First-principles data

beta-MoSi2 (P6222), interstitial Fe by DFT-r2SCAN -> nearest-neighbour Fe–Si distance, charge state -1 2.03 Å